H/Si(100)-(2×1) at 1 ML coverage (one H on each dimerized Si), band of the B-B stretch of BH2 bonded to B (mixed with the skeletal bend at Si bonded to B and three Si; one mode per cell) at the reacting site after the step Si-H* + B2H6 → Si-B2H5* + H2, supercell cross-section 1.2 nm² by rev-vdW-DF2 (remark: the product may have lower forms) → mean length of the stretching bonds 1.769 Å
amorphous In-Zn-O with In:Zn = 1:5, Zn atom (bonded to 4 O; 3.50 Å from the defect) at interstitial H (charge +1; as a hydroxyl; nearest metals Zn at 2.4 Å, Zn at 2.4 Å, Zn at 2.5 Å, Zn at 2.6 Å and Zn at 2.7 Å) by LAK on r2SCAN geometries (remark: such values missed their lab check; a learned potential made the glass; includes a lasting rearrangement of the glass) → quadrupole coupling C_Q of ⁶⁷Zn -7.3 MHz
monoclinic ZrO2, C at an interstitial site, spin-polarized, total moment 1 μB at charge state -3 and 0 μB at charge state -4, not the lowest-energy structure but a metastable one at charge state -4 by DFT-r2SCAN (remark: one charge is never the lowest (negative U); the same atoms are lower as another defect; such energies were too low in their lab check) → vertical photoionization energy (electron release from charge -4) 1.94 eV
V_O + H near the interface of m-HfO2(001) on amorphous SiO2, z = 2.0 Å into amorphous SiO2, with z = 0 at interface 1 by DFT-HSE06 (remark: one site in one model; the passivant doesn't stay bonded at the defect; this method missed its lab check) → isotropic Si-29 hyperfine coupling of the atom with the most spin (charge state +2) -1118.5 MHz
the reaction MoCp(CO)2(NO)* → Mo(CO)2(NO)* + (Cp)* on Mo(321) precovered with 10.8 NH per nm², 1.67 nm² cell by harmonic transition-state theory on optB88-vdW//rev-vdW-DF2 (remark: the same calculation in rev-vdW-DF2 missed its lab check on clean surfaces' barriers; the barrier may be far too high, as the path may not begin at the reactant's lowest pose; only an estimate, as no saddle converged; may be too fast, as any rise to the separated fragments isn't counted) → log10 of the reaction probability per collision from the gas (300 °C, if the layer doesn't block it) -10.2
a-InGaZnO4 obtained at a quenching rate of 270 K ps⁻¹, In atom (neighbours O at 2.06, 2.06 and 2.11 Å; H at 2.32 Å; nearest metal Ga at 2.72 Å; 2.11 Å from the defect) with the most spin in its sphere at an O vacancy holding one H (charge 0; as H on metal; the missing O was bonded to 2 In and 1 Ga; nearest metals In at 2.0 Å, In at 2.1 Å, Ga at 2.2 Å, Ga at 3.4 Å and In at 3.5 Å) by HSE06 on r2SCAN geometries (remark: a learned potential made the glass; the structure isn't a minimum in HSE06; this form is never the stable one in HSE06) → net s spin on the atom (in its PAW sphere) 0.109 electrons, net p spin on the atom (in its PAW sphere) 0.082 electrons, net d spin on the atom (in its PAW sphere) 0.008 electrons
amorphous In-Ga oxide (In:Ga = 3:1), Ga atom (bonded to 4 O at 1.82 to 1.89 Å), defect-free, quenched sample 7 by r2SCAN with semicore states (remark: such values missed their lab check; a learned potential made the glass; the sign means little, as η is near 1) → quadrupole coupling C_Q of ⁷¹Ga 14.1 MHz
cleavage of the SiH(OH)-Si back bond (the Si-Si bond) by aqueous HF2⁻ and NH4⁺ on an edge of a ten-atom Si cluster capped with H, representing a Si(100) face, with 3 extra water molecules treated explicitly, 1 mol L⁻¹ preassembled etchant, via an associative pathway by ωB97M-V/C-PCM//B3LYP-D4 (remark: this method missed its lab check) → Gibbs energy of the product complex relative to the separated reactants (25 °C) -56.3 kJ/mol
cubic Sc2O3 (Ia-3, no. 206), Sc vacancy next to substitutional N on the O site, charge state +4, C1 symmetry by RPBE at r2SCAN's lattice → mean distance from N to 2 O neighbours (for the defect's N) 1.250 Å
monoclinic HfO2, F at an interstitial site next to substitutional Nb on the Hf site, charge -2, spin 1, about C1 symmetry, nucleus: F with 3 Hf at 2.19 to 2.40 Å and 5 O at 2.28 to 2.51 Å, part of the defect, 3.26 Å from the atom with the most spin by r2SCAN on HSE06 geometries → net spin on the atom (in its Voronoi cell) 0.007 electrons
the reaction CC(O)CHC(CF2)O* → CCCHC(CF2)O* + O* on Al/Cu-terminated θ-CuAl2(101) by harmonic transition-state theory on r2SCAN+rVV10//rev-vdW-DF2 (remark: the same calculation in rev-vdW-DF2 missed its lab check on barriers) → log10 of the forward rate constant in s⁻¹ (200 °C) 2.2, log10 of the forward rate constant in s⁻¹ (300 °C) 4.3, log10 of the forward rate constant in s⁻¹ (400 °C) 5.7, log10 of the backward rate constant in s⁻¹ (300 °C, per site at unit coverages) -3.8
bare TiC(100) surface, ordered monolayer of the phosphonic acid C4H11O3P (R-PO(OH)2 → RPO3H* + ½ H2, R = butyl) by r2SCAN+rVV10 on rev-vdW-DF2 geometries (remark: this kind of calculation missed its lab check) → packing density with the lowest energy per molecule (out of 3.06, 3.57 and 4.29) 3.57 molecules/nm²
amorphous In-Zn-O with In:Zn = 5:1, O atom (bonded to 3 In and 1 Zn at 2.08 to 2.32 Å), quenched sample no. 7, free of defects by r2SCAN with semicore states (remark: such values missed their lab check; a learned potential made the glass) → quadrupole coupling C_Q of ¹⁷O 1.81 MHz
wurtzite ZnO(0001) with a bridging hydroxyl coverage of 5.6 OH/nm², reaction O-Ga(NMe2)2* + H2O → O-Ga(NMe2)(OH)* + HNMe2 (co-reactant's ligand exchange; following O-H* + Ga(NMe2)3 → O-Ga(NMe2)2* + HNMe2; the grafted Ga is bonded to one O and one OH of the surface), periodic surface cell, 1.08 nm² by r2SCAN+rVV10 (remark: not checked against measurements; the polar slab has an unscreened field) → adsorption energy before reaction (negative if bound) -1.35 eV, reaction energy (from the separated reactants to the separated products) -0.42 eV, reaction energy (from the separated reactants to the adsorbed products, before desorption) -0.75 eV, desorption energy of the gaseous product 0.33 eV
HfZrO4 (Pc), La on Zr's site next to a vacancy of O, polar orthorhombic phase, Hf and Zr in alternate (001) planes, charge 0, spin 1/2, on the O site with 1 Hf and 2 Zr at a mean 2.11 Å, about C1 symmetry, nucleus: Zr with 6 O at 2.02 to 2.24 Å, 3.58 Å from the atom with the most spin by DFT-HSE06 → quadrupole coupling eQVzz/h of ⁹¹Zr -31.8 MHz, field-gradient asymmetry η 0.56, net spin on the atom (in its Voronoi cell) 0.192 electrons, net s spin on the atom (in its PAW sphere) 0.015 electrons, net p spin on the atom (in its PAW sphere) 0.006 electrons, net d spin on the atom (in its PAW sphere) 0.071 electrons
VC (vanadium carbide) (Fm-3m, no. 225), O at an interstitial site, kick-out configuration with O on the C site, in equilibrium with 1 bar H2O and 1 bar H2, provided no compound precipitates by DFT-r2SCAN (remark: not checked against measurements; run without spin, though r2SCAN would give the crystal moments) → log10 of the solubility in O atoms per host atom (100 °C) -35.3, log10 of the solubility in O atoms per host atom (400 °C) -20.1, log10 of the solubility in O atoms per host atom (800 °C) -12.9